Computed values

At the DFT (r2SCAN) level, Y2Pt9Cu in P4/mmm, No. 123 shows a calculated E_gap with SO coupling of 0.00 eV.
At the hybrid DFT (HSE06) level, MgCo2SbO6 in R3 shows a calculated band gap Eg of 3.93 eV.
At the r2SCAN+rVV10 level, NaNpSn2Cl8 in P-1, No. 2 shows a Js of 0.13 T.
According to DFT (r2SCAN), Zr2Pd9Bi in P4/mmm has a closest Zr–Pd contact distance of 2.79 Å, a minimum Pd–Pd interatomic distance of 2.80 Å and a closest Pd–Bi contact distance of 2.84 Å.
At the DFT (r2SCAN) level, Pd8Bi2Sb in C2/m shows an unscreened Drude plasma frequency ħω_p of 4.35 eV, a lowest bare plasma energy over all polarisations of 3.57 eV, a Q_LSP (−ε′/ε″) at 633 nm of 0.36, a solar energy absorption of an opaque layer of 37 %, a T_vis of a 10 nm film of 26 % and a bandwidth of hyperbolic dispersion of 0.00 eV.
At the r2SCAN+U level, Mn6O7F5 in C2, No. 5 shows a net magnetization of 0.00 Bohr magnetons per atom.
At the DFT (r2SCAN) level, Sr3Pt3Al in Cmcm, No. 63 shows a mean atoms-in-molecules (AIM) basin volume for Sr of 19.9 Å^3, a mean atoms-in-molecules (AIM) basin volume for Pt of 33.3 Å^3 and a mean atoms-in-molecules (AIM) basin volume for Al of 13.8 Å^3.
At the r2SCAN+U level, Sr2NiIrO6 in P1, No. 1 shows a bandgap pressure coefficient αP of -2.7 meV/GPa, a calculated volumetric deformation potential of the energy gap of 0.41 eV, a calculated derivative of the smallest direct gap with respect to ln V of 0.43 eV, a volume scaling exponent of the magnetic moment of 0.20 and a bulk modulus of 151 GPa.
At the hybrid DFT (HSE06) level, BaU2S5 in P21/c, No. 14 shows a calculated minimum vertical gap between the valence and conduction bands of 1.82 eV.
According to DFT (r2SCAN), KNbSe2 in P63/mmc, No. 194 has a hole effective mass mh* in the (001) plane of 0.79 m₀ and a hole effective mass along [001] of 0.45 m₀.
According to r2SCAN + spin-orbit coupling, MnNiPdAl in F-43m, No. 216 has a spin magnetization of 0.98 T.
According to r2SCAN+rVV10, the 121Sb nuclear gamma resonance (NGR) spectrum of Cs4K2SbAs in P-6m2, No. 187 has an isomer shift at Sb nuclei (InSb standard) of 0.94 mm/s, a Sb quadrupole coupling constant of -1.14 mm/s, a principal EFG component Vzz at the Sb site of 2.59 ×10²¹ V/m² and an EFG asymmetry parameter η at the Sb site of 0.00.